Simulation summary

HISS+SOC predicts that Ca2IrB (R3m, no. 160) has a calculated energy band gap of 0.0 eV.

PBEsol gives Hg5AuCu2 (I4/mmm) (remark: doubtful: the cell and its end members may not have kept one structure) an Au3Cu–Hg3Cu mixing energy (Pm-3m endmembers as reference) of 3.446 meV atom⁻¹.

r²SCAN predicts that Ge9Si5 (R3m, no. 160) has an a of 3.948 Å, a unit-cell edge length c of 67.66 Å, a crystallographic density Dx of 4.332 g/cm3 and a mean nearest-neighbor separation of 2.404 Å.

r²SCAN predicts that Nb3CrC4 (Pm-3m, no. 221) (+2% equibiaxial strain in (001)) has a crystallographic density Dx of 7.001 g/cm3, a mean nearest-neighbor separation of 2.200 Å, a shortest center-to-vertex distance in the Nb coordination polyhedron of 2.200 Å, a maximum first-shell bond length around niobium of 2.259 Å and an out-of-plane strain normal to (001) of -0.655 %.

HSE06 predicts that CoNiCuAl3 (P3m1, no. 156) has a calculated energy band gap of 0.0 eV.

HSE03 predicts that Nb4Rh4Sn3Sb (P-43m, no. 215) (+0.5% equibiaxial strain in (111)) has a mean atomic volume of 19 Å³ per atom.

HSE06 gives Nb3Fe (Fm-3m, no. 225) (keeping the Nb3Ru lattice) a calculated energy band gap of 0.0 eV.

PBEsol predicts that Rb2Na2HfTe4 (C222) has an ε∞ (isotropic average) of 4.274 and a mean long-wavelength refractive index of 2.067.

PBEsol predicts that BaMg2Sb2 (Fddd, no. 70) has a Debye temperature from elastic wave velocities of 205.6 K.

SCAN predicts that InAl3AsSb3 (R3m, no. 160) has an electron band mass of 0.15 mₑ.

HSE12s+SOC gives CdMg4S2Se3 (Imm2, no. 44) a calculated energy band gap of 3.0 eV.

r²SCAN gives CoCd2O3 (Cc) (remark: not the ground state) a mean atomic volume of 15 Å³ per atom.

PET-OMat-S (machine-learned potential) gives TaPdGe (P-6m2, no. 187) a formation energy from the elements of -0.3 eV per atom.

r²SCAN gives Nb5Ir (Cmmm) (on the lattice of V5Ir) (remark: without LO-TO splitting) an ω_max(Γ) of 361 cm-1.

PBEsol gives AlPOS3 (P1, no. 1) a mean atomic volume of 20 Å³ per atom.

r2SCAN+rVV10 gives LuScTi4Co6 (I4/mmm) a mean atomic volume of 14 Å³ per atom.

PBEsol gives Rb2TlPO4 (I-42m) a calculated minimum direct band gap of 3.188 eV.

PBEsol predicts that AgCuIn2Te4 (I-42m, no. 121) (+1% equibiaxial strain in (001)) has a strain energy Es of 0.930 meV atom⁻¹ and an average in-plane stress (σxx + σyy)/2 (tensile > 0) of 0.469 GPa.

In the lab, BeO (bromellite, P63mc) shows a highest zone-centre phonon of 1097 cm⁻¹ (Raman). AM05 gives BeO (P42/mnm) (remark: without LO-TO splitting) an ω_max(Γ) of 966 cm-1.

BEEF-vdW gives Ti4S2Se5Te (P3m1) a mean atomic volume of 24 Å³ per atom.

HSE06 predicts that Hf2VS3Se3 (R3, no. 146) has a DOS near EF (about ±0.2 eV) of 0.262 states/eV per atom, a spin polarization near the Fermi level of 56.42 % and a maximum site-projected spin moment of 1.597 μB.

r²SCAN gives LaAlSeS (Pm, no. 6) a mean atomic volume of 23 Å³ per atom.

HSE06+D3(BJ) predicts that ScBiO2I2 (P4mm) (on the lattice of YBiO2I2) has a calculated energy band gap of 2.7 eV.

SCAN predicts that GaSbTa2O8 (P2, no. 3) (remark: doubtful: it includes the strain energy of another functional's geometry) has a formation energy from the elements of -2.5 eV per atom.